Mn substituting for Si at the (011) twin boundary in MnP-type NiSi, substituting for Si 0.9 Å from the boundary plane, one solute atom per 0.66 nm²; r2SCAN (remark: not checked against measurements); segregation energy from a substitutional site in bulk NiSi (negative if bound): 0.13 eV
Cl substituting for Si at the coincidence interface of Pnma NiSi(010) with two sheets of graphene, substituting on the most open Si site, one solute atom per 1.13 nm², matched at 4:21 surface cells, rotated by 12.6°, graphene strained by 2.4% and 1%; r2SCAN+rVV10 (remark: not checked against measurements; an idealized interface, with no sites tried inside the graphene; the solute relaxes over 1 Å off that site); segregation energy from a substitutional site in bulk NiSi (negative if bound): -3.54 eV